Simulation summary

At the DFT-r2SCAN level, an O atom (bonded to 2 Ga and 1 Zn; 3.49 Å from the defect) at interstitial H (charge -1; as H on metal; nearest metals Zn at 1.7 Å, Zn at 1.8 Å, Zn at 2.9 Å, In at 3.0 Å and Ga at 3.6 Å) in underdense amorphous InGaZnO$_4$ of density 5.24 g/cm³ (remark: not checked against measurements; a learned potential made the glass; usually not the lowest form at this charge; includes a lasting rearrangement of the glass; without the cell's charged background, about 0.2 eV higher per unit of positive charge; with the core hole its sign may differ) shows an initial-state O 1s binding energy relative to the average for oxygen in the defect-free film of 0.66 eV and a defect-induced initial-state shift in the O 1s binding energy of the same atom of -0.06 eV.